Simulation summary

Al4Ca (I4/mmm), 0.2 at.% excess Ca | r²SCAN + dilute-defect thermodynamics (remark: this method missed its lab check on diffusion in compounds) | apparent activation energy for diffusion parallel to c by the Al vacancy mechanism at 300 °C, formation and migration energies combined 0.65 eV | apparent c-axis diffusion activation energy at 300 °C, Ca antisite–vacancy complex mechanism, formation plus migration 2.37 eV | c-axis effective activation energy for diffusion mediated by Al interstitials at 300 °C, E_f + Em 3.14 eV
Al3Y (P63/mmc), 0.2 at.% excess Y | r²SCAN + dilute-defect thermodynamics (remark: this method missed its lab check on diffusion in compounds) | apparent activation energy for diffusion parallel to c by the Al vacancy mechanism at 300 °C, formation and migration energies combined 1.80 eV | apparent c-axis diffusion activation energy at 300 °C, Al antisite–vacancy complex mechanism, formation plus migration 11.51 eV | apparent c-axis diffusion activation energy at 300 °C, Y antisite–vacancy complex mechanism, formation plus migration 1.49 eV | c-axis effective activation energy for diffusion mediated by Al interstitials at 300 °C, E_f + Em 4.40 eV
AlZr (No. 63), 0.2 at% Zr above stoichiometry | RPBE + dilute-defect thermodynamics (remark: the same calculation in r2SCAN missed its lab check on diffusion in compounds) | apparent activation energy for diffusion parallel to c by the Al vacancy mechanism at 300 °C, formation and migration energies combined 2.34 eV | apparent activation energy for diffusion parallel to c by the Zr vacancy mechanism at 300 °C, formation and migration energies combined 4.79 eV | apparent c-axis diffusion activation energy at 300 °C, Al antisite–vacancy complex mechanism, formation plus migration 6.94 eV | apparent c-axis diffusion activation energy at 300 °C, Zr antisite–vacancy complex mechanism, formation plus migration 1.89 eV | c-axis effective activation energy for diffusion mediated by Al interstitials at 300 °C, E_f + Em 4.36 eV | c-axis effective activation energy for diffusion mediated by Zr interstitials at 300 °C, E_f + Em 3.63 eV
AlHf (No. 63), 0.2 at% Hf above stoichiometry | r²SCAN + dilute-defect thermodynamics (remark: this method missed its lab check on diffusion in compounds) | effective activation energy for Al vacancy-mediated diffusion along the a axis at 300 °C (formation + migration) 3.39 eV | effective activation energy for Hf vacancy-mediated diffusion along the a axis at 300 °C (formation + migration) 5.51 eV | Q_eff ∥ a (300 °C, Hf antisite-vacancy pair, formation + migration) 2.79 eV | Q_eff (E_f + Em) for diffusion via Al interstitials, ∥ a, 300 °C 4.26 eV | Q_eff (E_f + Em) for diffusion via Hf interstitials, ∥ a, 300 °C 5.05 eV
PtAl (P213), 0.2 at.% excess Al | r²SCAN + dilute-defect thermodynamics (remark: this method missed its lab check on diffusion in compounds) | effective activation energy for Al vacancy-mediated diffusion at 300 °C (formation + migration) 3.91 eV | effective activation energy for Pt vacancy-mediated diffusion at 300 °C (formation + migration) 2.74 eV | effective activation energy for diffusion via the Al antisite-vacancy pair at 300 °C (formation + migration) 2.76 eV | effective activation energy for diffusion via the Pt antisite-vacancy pair at 300 °C (formation + migration) 7.73 eV | apparent activation energy for interstitial-mediated diffusion at 300 °C, Al interstitial, formation plus migration 4.04 eV | apparent activation energy for interstitial-mediated diffusion at 300 °C, Pt interstitial, formation plus migration 6.30 eV
AlAu (No. 11), Al-rich by 0.2 at.%, β = 92° | RPBE + dilute-defect thermodynamics (remark: the same calculation in r2SCAN missed its lab check on diffusion in compounds) | effective activation energy at 300 °C of diffusion by the Al vacancy, formation plus migration (across (001)) 1.83 eV | effective activation energy at 300 °C of diffusion by the Au interstitial, formation plus migration (across (001)) 2.86 eV
TiAl2 (No. 65), 0.2 at.% Ti excess, a < b | RPBE + dilute-defect thermodynamics (remark: the same calculation in r2SCAN missed its lab check on diffusion in compounds) | effective activation energy for Al vacancy-mediated diffusion along the a axis at 300 °C (formation + migration) 2.21 eV | effective activation energy for Ti vacancy-mediated diffusion along the a axis at 300 °C (formation + migration) 4.17 eV | Q_eff ∥ a (300 °C, Al antisite-vacancy pair, formation + migration) 6.10 eV | Q_eff ∥ a (300 °C, Ti antisite-vacancy pair, formation + migration) 2.27 eV | Q_eff (E_f + Em) for diffusion via Al interstitials, ∥ a, 300 °C 4.01 eV
zirconium trialuminide (No. 139), 0.2 at% Zr above stoichiometry, D0_23 (tI16) polymorph | RPBE + dilute-defect thermodynamics (remark: the same calculation in r2SCAN missed its lab check on diffusion in compounds) | total effective activation energy (vacancy formation plus migration) for diffusion perpendicular to the c axis by Al vacancies at 300 °C 1.96 eV | total effective activation energy (vacancy formation plus migration) for diffusion perpendicular to the c axis by Zr vacancies at 300 °C 5.79 eV | effective activation energy for diffusion in the basal plane via the Zr antisite-vacancy pair at 300 °C (formation + migration) 2.08 eV | basal-plane apparent activation energy for diffusion by the Al interstitial mechanism at 300 °C, formation plus migration 3.27 eV | basal-plane apparent activation energy for diffusion by the Zr interstitial mechanism at 300 °C, formation plus migration 3.96 eV
Ru2Al3 (I4/mmm), 0.2 at.% excess Ru | r²SCAN + dilute-defect thermodynamics (remark: this method missed its lab check on diffusion in compounds; a lower path may exist; uses lower magnetic states in which it wasn't relaxed) | apparent activation energy for diffusion parallel to c by the Al vacancy mechanism at 300 °C, formation and migration energies combined 3.69 eV | apparent activation energy for diffusion parallel to c by the Ru vacancy mechanism at 300 °C, formation and migration energies combined 9.82 eV | apparent c-axis diffusion activation energy at 300 °C, Ru antisite–vacancy complex mechanism, formation plus migration 3.82 eV | effective diffusion activation energy parallel to c at 300 °C, divacancy mechanism, including formation and migration terms 6.40 eV | c-axis effective activation energy for diffusion mediated by Al interstitials at 300 °C, E_f + Em 7.96 eV | c-axis effective activation energy for diffusion mediated by Ru interstitials at 300 °C, E_f + Em 5.65 eV
Al3Pd2 (No. 164), 0.2 at% Pd above stoichiometry | PBEsol + dilute-defect thermodynamics (remark: the same calculation in r2SCAN missed its lab check on diffusion in compounds) | total effective activation energy (vacancy formation plus migration) for diffusion perpendicular to the c axis by Al vacancies at 300 °C 2.78 eV | total effective activation energy (vacancy formation plus migration) for diffusion perpendicular to the c axis by Pd vacancies at 300 °C 3.44 eV | basal-plane apparent activation energy for diffusion by the Al interstitial mechanism at 300 °C, formation plus migration 1.65 eV | basal-plane apparent activation energy for diffusion by the Pd interstitial mechanism at 300 °C, formation plus migration 2.09 eV
Al3Ni2 (No. 164), 0.2 at% Ni above stoichiometry | r²SCAN + dilute-defect thermodynamics (remark: this method missed its lab check on diffusion in compounds) | apparent activation energy for diffusion parallel to c by the Al vacancy mechanism at 300 °C, formation and migration energies combined 3.68 eV | apparent activation energy for diffusion parallel to c by the Ni vacancy mechanism at 300 °C, formation and migration energies combined 4.10 eV
NiAl3 (No. 62), 0.2 at% Al above stoichiometry | r²SCAN + dilute-defect thermodynamics (remark: this method missed its lab check on diffusion in compounds) | apparent activation energy for diffusion parallel to c by the Al vacancy mechanism at 300 °C, formation and migration energies combined 2.35 eV | c-axis effective activation energy for diffusion mediated by Al interstitials at 300 °C, E_f + Em 2.40 eV | c-axis effective activation energy for diffusion mediated by Ni interstitials at 300 °C, E_f + Em 3.69 eV
AlMo3 (No. 223), 0.2 at% Mo above stoichiometry | r²SCAN + dilute-defect thermodynamics (remark: this method missed its lab check on diffusion in compounds) | effective activation energy for Al vacancy-mediated diffusion at 300 °C (formation + migration) 6.19 eV | effective activation energy for Mo vacancy-mediated diffusion at 300 °C (formation + migration) 5.12 eV | effective activation energy for diffusion via the Al antisite-vacancy pair at 300 °C (formation + migration) 9.01 eV | effective activation energy for diffusion via the Mo antisite-vacancy pair at 300 °C (formation + migration) 5.86 eV | apparent activation energy for interstitial-mediated diffusion at 300 °C, Al interstitial, formation plus migration 8.35 eV | apparent activation energy for interstitial-mediated diffusion at 300 °C, Mo interstitial, formation plus migration 7.69 eV
Al5W (P6322), 0.2 at.% excess W | PBEsol + dilute-defect thermodynamics (remark: the same calculation in r2SCAN missed its lab check on diffusion in compounds) | apparent activation energy for diffusion parallel to c by the Al vacancy mechanism at 300 °C, formation and migration energies combined 1.93 eV | apparent c-axis diffusion activation energy at 300 °C, Al antisite–vacancy complex mechanism, formation plus migration 10.52 eV | c-axis effective activation energy for diffusion mediated by Al interstitials at 300 °C, E_f + Em 4.86 eV
Al3Li (Pm-3m), 0.2 at.% excess Al | RPBE + dilute-defect thermodynamics (remark: the same calculation in r2SCAN missed its lab check on diffusion in compounds) | effective activation energy for Al vacancy-mediated diffusion at 300 °C (formation + migration) 1.51 eV | effective activation energy for diffusion via the Al antisite-vacancy pair at 300 °C (formation + migration) 1.82 eV | effective activation energy for diffusion via the Li antisite-vacancy pair at 300 °C (formation + migration) 1.79 eV | Q_eff for diffusion via divacancies at 300 °C, E_f + Em 1.83 eV | apparent activation energy for interstitial-mediated diffusion at 300 °C, Al interstitial, formation plus migration 2.24 eV | apparent activation energy for interstitial-mediated diffusion at 300 °C, Li interstitial, formation plus migration 2.24 eV
rhodium aluminide (No. 221), 0.2 at% Rh above stoichiometry | PBEsol + dilute-defect thermodynamics (remark: the same calculation in r2SCAN missed its lab check on diffusion in compounds) | effective activation energy for Al vacancy-mediated diffusion at 300 °C (formation + migration) 2.11 eV | effective activation energy for Rh vacancy-mediated diffusion at 300 °C (formation + migration) 5.41 eV | effective activation energy for diffusion via the Al antisite-vacancy pair at 300 °C (formation + migration) 10.30 eV | effective activation energy for diffusion via the Rh antisite-vacancy pair at 300 °C (formation + migration) 2.54 eV | Q_eff for diffusion via divacancies at 300 °C, E_f + Em 4.00 eV | apparent activation energy for interstitial-mediated diffusion at 300 °C, Rh interstitial, formation plus migration 6.63 eV